We ran r2SCAN + T-matrix and Boltzmann transport on the Zr_C defect in 4H-carborundum in P6_3mc (4H structure, Zr displaced from the quasi-cubic C site on relaxation, defect charge +1, 1 unpaired spin, no electron-phonon scattering, orientational average) (remark: this method missed its lab check on dopants that give free carriers; the defect's scattering is probably a little low; leaves out scattering by the defect's spin or reorientation) and found that its n_defect for a 10% reduction in κL at 300 K is 1.4e+18 per cm³ and its n_defect for a 50% reduction in κL at 300 K is 2.7e+19 per cm³.